Computed values

cubic Y2Pd6B (yttrium palladium boride) in Fm-3m, neutral palladium on the yttrium site (Pd_Y), pure-element reservoirs, 36-atom supercell
functional: GGA-PBEsol
formation energy: 2.20 eV

tetragonal intermetallic TbTi2Ga4 in I4/mmm, (101) slab, d_slab = 8.4 Å
functional: GGA-PBEsol
density of states within about 0.2 eV of the Fermi level: 1.762 states/eV per atom
spin polarisation near the Fermi level: -51.18 %
largest spin moment on one atom: 5.927 μB